1. combined attack of HF and H3O⁺ on B(OH)F–OSi(OH)3 with B–O bond rupture in water (molecular model of borosilicate glass), 3 more waters included explicitly, 1 mol dm⁻³ etchant with its components already associated, proceeds associatively: r2SCAN-D4/SMD//B3LYP-D4 (remark: this method missed its lab check; rough, as its top isn't a saddle) Gibbs free energy barrier at 25 °C (largest rise from the reactants or any preceding minimum, including off-path minima) 45.6 kJ/mol, log10 k (Eyring, per bond, k in s⁻¹, 25 °C, 1 M preassociated etchant) 4.8
2. a-InGaZnO (In:Ga:Zn = 1:1:4), Ga atom (with a share of the trapped electrons; neighbours O at 1.84, 1.96 and 2.08 Å; nearest metal Zn at 2.41 Å; 2.56 Å from the defect) at interstitial H (charge -1; as a hydroxyl; nearest metals Zn at 2.2 Å, Zn at 2.4 Å, Zn at 2.4 Å, Ga at 2.6 Å and In at 2.9 Å): r2SCAN meta-GGA (remark: such values missed their lab check; a learned potential made the glass; it may ionize in a larger cell; metals trap two of the electrons, and in HSE06 such forms are almost never as stable as charge +1) ⁷¹Ga QCC (C_Q) -35.9 MHz, ηQ 0.56
3. gas-phase ion-pair formation e⁻ + SiF3(StBu) → SiF2(StBu)⁺ + F⁻ + e⁻: r2SCAN-D4//ωB97X-D3(BJ) (remark: not checked against measurements) 0 K thermochemical limit for the reaction 10.62 eV
4. 4H-SiC, W substituting for Si (W_Si), 4H polytype, charge 0, spin 1, on the quasi-cubic site of Si, about C3v symmetry, nucleus: C with 4 Si at 1.88 to 1.89 Å, 4.88 Å from the atom with the most spin, mean of 3 alike: DD-PBE0 on HSE06 geometries carbon-13 contact hyperfine coupling 2.18 MHz, anisotropic ¹³C HFC A_aniso (A∥ = A_iso + 2A_aniso) 0.37 MHz, Voronoi spin population of the atom 0.006 electrons
5. Si-terminated NiSi(101) surface, MnP structure type, atomically flat and clean, cut with its top layer 0.63 Å above the next (Si) layer, termination variant 1, primitive surface cell: r2SCAN meta-GGA Δd12 -13.8 %
6. amorphous In-Ga-Zn oxide (In:Ga:Zn = 10:1:1), O atom (neighbours In at 2.17 Å (which has 6 O), In at 2.23 Å (6 O), In at 2.23 Å (6 O), In at 2.28 Å (5 O)), defect-free, quenched sample 1, 1 eV broadening, energy scale calibrated to ZnO's measured peak: r2SCAN with a full core hole (remark: not checked against measurements; a learned potential made the glass) O K-edge XANES peak height (absolute cross section, peak 1 of 2) 1.15 Mb, peak absorption cross section at the oxygen K edge (2nd peak out of 2) 0.97 Mb
7. bare, unpassivated (110) RuAl, surface Ru atom (bonded to 6 Al and 4 Ru, and to Cl of the adsorbate; 0.1 Å above the adsorbate-free surface's top heavy atom; one of 4 alike) beside intact adsorbed Si2Cl6, surface concentration Γ = 1.00 nm⁻²: r2SCAN ΔSCF on r2SCAN+rVV10 geometries (remark: its lab check passed, but had no case like this; its calibration, in a metal, may not carry over; at best metastable, as a reacted form is lower) Ru 3d5/2 binding energy (referenced to the Fermi level, calibrated to one measured line) 278.69 eV
8. β-Si3N4 [P63/m], P on Si's site next to a vacancy of N, charge +1, spin 1/2, on the N site with 3 Si at a mean 1.74 Å, about C1 symmetry, nucleus: N with 1 P at 1.68 Å and 2 Si at 1.75 to 1.77 Å, 1.68 Å from the atom with the most spin: DD-PBE0 on HSE06 geometries (remark: this charge is never the stable one) ¹⁴N Fermi contact hyperfine constant 15.4 MHz, b(¹⁴N) in A∥ = a + 2b 2.37 MHz, ¹⁴N nuclear quadrupole coupling constant -3.05 MHz, Voronoi spin population of the atom 0.044 electrons
9. gas-phase dissociative ionization e⁻ + AlH(NEt2) → Al(NEt2) + H⁺ + 2 e⁻: PBE0-D3(BJ)//ωB97X-D3(BJ) (remark: not checked against measurements) 0 K thermochemical limit for the reaction 15.43 eV
10. a single Cu adatom on Cu(100) with Ga in a quarter of its top layer: r2SCAN+rVV10 (remark: not checked against measurements; the added element's arrangement is assumed) adatom migration barrier for hopping in the most favorable direction 0.602 eV, energy barrier for the exchange mechanism with a surface atom 0.568 eV
11. P at the Σ7 (0001) twist grain boundary in hcp Ru, one solute atom per 1.33 nm²: r2SCAN meta-GGA (remark: not checked against measurements) E_seg^FS (substitutional site in bulk Ru → as-cleaved surface site, negative = bound) -1.88 eV
12. gas-phase dissociative ionization e⁻ + BMeBr2 → BBr2 + CH3⁺ + 2 e⁻: r2SCAN-D4//ωB97X-D3(BJ) (remark: not checked against measurements) 0 K thermochemical limit for the reaction 14.27 eV
13. a 3-atom Cu cluster on Ir(111), unreacted with the surface: DFT (PBEsol) (remark: the same calculation in r2SCAN+rVV10 missed its lab check) energy of the heaped or upright form less the flat-lying form 1.48 eV
14. H at an interstitial site in low-density amorphous InGaZnO4, ρ = 5.53 g cm⁻³, defect charge state -1, H environment: 3 bonded Zn (1.68, 1.88, 2.06 Å), nearest O (2.52 Å): r2SCAN meta-GGA (remark: a learned potential made the glass; this method's wavenumbers just missed their lab check) highest harmonic vibrational frequency of H 1439 cm^-1, net atomic charge of H from Bader analysis -0.48 e
15. elementary step CO2* → CO* + O* on O-covered Mo(110) with 6.2 preadsorbed O atoms per nm², in-plane cell area 1.12 nm²: harmonic transition-state theory on optB88-vdW//rev-vdW-DF2 (remark: the same calculation in rev-vdW-DF2 missed its lab check on clean surfaces' barriers; the layer rearranges into a higher form than its reference, and a lower one may exist; any barrier to entering the layer is left out) common logarithm of the reaction probability per surface collision from the gas phase at 300 °C, layer blocking not included 0.0
16. reactant complex of the gas-phase ligand exchange Ir(acac)(CO)2 + Al(C2H5)3 → Ir(C2H5)(CO)2 + Al(C2H5)2(acac), singlet; acac: acetylacetonate: PBE0-D3(BJ)//ωB97X-D3(BJ) (remark: not checked against measurements) enthalpy relative to the separated reactants at 298 K -50.5 kJ/mol
17. gas-phase abstraction Ru(EtCp)2 + OH → Ru(cyclo[C(CHCH3)CHCHCHCH])(EtCp) + H2O: ωB97M-V//ωB97X-D3(BJ) κ_Eck at 100 °C for the highest-lying TS 1, κ_Eck at 200 °C for the highest-lying TS 1, κ_Eck at 300 °C for the highest-lying TS 1, κ_Eck at 400 °C for the highest-lying TS 1
18. OH⁻-induced Si–C bond scission in Si(CH3)2(OH)–CH3 (low-k OSG cluster model) in aqueous solution, explicit solvation by 3 extra waters, 1 molar etchant, direct channel, not via an adduct: PBE0-D3(BJ)/SMD//B3LYP-D4 (remark: this method missed its lab check) Gibbs free energy of the reactant complex relative to the separated reactants at 25 °C 4.9 kJ/mol, Gibbs energy of the transition state relative to the separated reactants (Si-O forms, Si-C breaks and H transfer, 25 °C) 155.4 kJ/mol, G(product complex) − G(separated reactants) at 25 °C -84.3 kJ/mol
19. an O vacancy with added N near the interface of amorphous Al2O3 on amorphous In3GaZn2O8, 0.6 Å into the amorphous In3GaZn2O8 from interface 2: TASK (remark: one site in one model; the glass itself may hold the carrier; the same calculation in HSE06 missed its lab check) (+1/0) charge transition level above the a-In3GaZn2O8 VBM 0.47 eV
20. interstitial C at the coincidence interface of C54 TiSi2(001) with two sheets of graphene, one solute atom per 0.59 nm², matched at 1:4 surface cells, rotated by 0.1°, graphene strained by -2.8% and -3.4%, with a the shortest axis and c the longest: r2SCAN+rVV10 (remark: the same calculation in r2SCAN missed its lab check; an idealized interface, with no sites tried inside the graphene; may not be fully relaxed) solute-induced change in the work of separation per solute atom in the Rice-Wang model, solute on the TiSi2 side after fracture (negative = embrittling) -0.28 eV, areal change in work of separation caused by the solute (negative if embrittling), solute on the TiSi2 fracture surface -0.08 J/m^2
21. Al [Fm-3m], under a constant hydrostatic pressure of 8 GPa, in tension along [111], other stresses relaxed, stress and strain counted from the hydrostatic state: r2SCAN meta-GGA (remark: past the first instability in r2SCAN) true tensile stress at 20% strain 18.9 GPa, true tensile stress at 22.5% strain 19.4 GPa, true tensile stress at 25% strain 19.8 GPa, true tensile stress at 27.5% strain 20.0 GPa, true tensile stress at 30% strain 19.9 GPa, true tensile stress at 32.5% strain 19.7 GPa
22. the gas-phase dissociative ionization e⁻ + GeH(vinyl) → Ge(vinyl)⁺ + H + 2 e⁻: PBE0-D3(BJ)//ωB97X-D3(BJ) (remark: not checked against measurements) 0 K thermochemical limit for the reaction 9.68 eV
23. CdTe [F-43m], antiphase boundary on (110), after sliding sideways from the ideal structure, with 10×10²⁰ free holes per cm³: r2SCAN meta-GGA (remark: not checked against measurements) planar fault energy 740 mJ/m²
24. amorphous SiO2 network, reaction Si-O + H2 → Si-H + H-O of one molecule with one Si-O bond, attack on Si bonded to 4 O, cleaving one 1.64 Å bond to O that bridges 2 Si at 157°, site chosen for low product energy: transition-state theory on r2SCAN+rVV10 (remark: not checked against measurements; a learned potential made the glass; may be several orders of magnitude too high; no tunnelling or back reaction) log10 of the first-order rate constant in s⁻¹ at 25 °C for a molecule adjacent to the bond -25.6, base-10 logarithm of the per-bond reaction rate in s⁻¹ under equilibrium with the gas phase (p = 1 bar, T = 25 °C) -34.2